At the N12 level, the (110) surface of TiTaW2 [F-43m] (11.2 Å film) shows a density of states within about 0.2 eV of the Fermi level of 1.184 states/eV per atom.
At the vdW-DF-cx level, Sn2HgS3 [I4/mmm] shows a density of states within about 0.2 eV of the Fermi level of 0.300 states/eV per atom.
At the MS-PBEl level, La<sub>2</sub>AgSi<sub>2</sub> [C2/m] shows a density of states within about 0.2 eV of the Fermi level of 0.572 states/eV per atom.
According to DFT-HSE06, a (11-20) film of Co<sub>2</sub>Ni<sub>7</sub> (thickness ≈ 8 Å, indexed as {211} in the underlying cubic cell, Cu substituted for the outermost Ni) has a density of states within about 0.2 eV of the Fermi level of 0.172 states/eV per atom, a spin polarisation near the Fermi level of 13.52 % and a largest spin moment on one atom of 2.134 μB.